{"compound": "magnesium zirconium sulfide (MgZrS2)", "space_group": "#194", "method": "r²SCAN", "heat of formation [eV/atom]": -1.69}
{"compound": "V9Si7N2", "space_group": "#149", "system": "without spin polarization", "method": "r²SCAN", "heat of formation [eV/atom]": -0.66}